{"compound": "BaTiBi3", "space_group": "#194", "system": "strontium replacing barium (SrBa), 1/6 substitution", "method": "BEEF-vdW", "electronic density of states near the Fermi level (within about 0.4 eV) [states/eV per atom]": 0.658}
{"compound": "Nb2Ru6B", "space_group": "#225", "system": "(111) slab, 13.6 Å thick layer", "method": "r2SCAN", "electronic density of states near the Fermi level (within about 0.2 eV) [states/eV per atom]": 0.881}
{"compound": "Y4S3O4", "space_group": "#38", "system": "nitrogen replacing oxygen (NO) (site 2 of 3), 1/12 substitution", "method": "HSE06", "theoretical maximum bandgap in the neighbourhood of the Fermi energy [eV]": 2.597, "theoretical HOMO-LUMO gap [eV]": 0.061, "net magnetic moment of the simulation cell (spin only) [Bohr magnetons]": 1, "maximum local spin moment [Bohr magnetons]": 0.720}
{"compound": "Mn2GeSe4", "space_group": "#121", "system": "(101) slab, 15.2 Å thick layer", "method": "r2SCAN", "remark": "not the ground state", "surface energy γ [J/m2]": 0.4}
{"compound": "1T-PtSe2", "space_group": "P-3m1", "system": "Na substituting for Pt, 1 in 18", "method": "r2SCAN+rVV10", "electronic density of states near the Fermi level (within about 0.4 eV) [states/eV per atom]": 0.220}
{"compound": "Cd4HgSeTe4", "space_group": "#8", "system": "(010) slab, 4.5 Å thick layer", "method": "PBEsol", "theoretical Eg (direct) [eV]": 1.793}
{"compound": "Sc3In3Ga2N8", "space_group": "#8", "method": "r2SCAN", "a-axis lattice constant [angstrom]": 9.962, "length of lattice vector b [angstrom]": 4.541, "cell parameter along the c axis [angstrom]": 9.145}
{"compound": "Cr7Ge", "space_group": "#229", "system": "dopants far apart", "method": "LDA", "electronic density of states near the Fermi level (within about 0.4 eV) [states/eV per atom]": 0.994, "spin polarisation of the electronic states near the Fermi level [%]": -9.62, "net magnetic moment of the simulation cell (spin only) [Bohr magnetons]": 3.545, "maximum local spin moment [Bohr magnetons]": 0.741}
{"compound": "NbWPtAl3", "space_group": "R3m", "method": "HSE06", "Voigt–Reuss–Hill shear modulus [GPa]": 129.0, "polycrystalline Young's modulus (Hill) [GPa]": 318.3, "energy relative to the composition-weighted average of W2PtAl3 and Nb2PtAl3 in their R-3m forms [meV per atom]": -39.25, "Hill-averaged Poisson ratio": 0.234, "speed of sound (longitudinal, polycrystalline) [km s⁻¹]": 6.035, "vt (polycrystal) [km s⁻¹]": 3.557}
{"compound": "Mg2RuPt9", "space_group": "#123", "system": "palladium replacing ruthenium (PdRu), 1/4 substitution", "method": "PET-OMat-S (machine-learned potential)", "energy of substitution [eV]": -0.6}
{"compound": "Pd2AuSn4", "space_group": "C2/m", "method": "PBEsol", "formation energy per atom [eV/atom]": -0.4}
{"compound": "PtAgF6", "space_group": "#148", "system": "neutral missing platinum atom (VPt), 32-site supercell", "method": "r2SCAN", "electronic density of states near the Fermi level (within about 0.4 eV) [states/eV per atom]": 0.798}